## FePt6Ni (P4/mmm), -2% biaxial strain in the (001) plane
GGA-PBEsol results
strain perpendicular to the (001) plane: 2.300 %

## InSiTe3, isolated sheet, -3% biaxial strain in its plane
DFT-LDA results
remark: doubtful
conduction-band effective mass: 0.29 m_e

## Se (P-1), at 1 GPa
rev-vdW-DF2 results
theoretical density: 4.695 g cm⁻³
mean nearest-neighbour distance: 2.372 angstrom
mean distance d_avg of the 2 nearest atoms from the Se site: 2.392 angstrom
observed: Se (metallic, P3121) at ambient pressure: density 4.79 g/cm³ (298 K)

## Au5Zn3 (P4/mmm)
GGA-PBEsol results
DOS near E_F (about ±0.2 eV): 0.240 states/eV per atom

## Y2W (I4/mmm), at 4 GPa
SevenNet-0 (machine-learned potential) results
V/N: 25.9 Å3/atom

## TaNbSe (P4mm)
rVV10 results
bulk modulus B: 78 GPa

## Ir5CoAl4 (P4/mmm)
r²SCAN results
magnetic moment: 0.30 μ_B/atom

## Lu6MnAs2 (P-62m), on the lattice of Sc6MnAs2
r²SCAN results
DOS near E_F (about ±0.2 eV): 0.648 states/eV per atom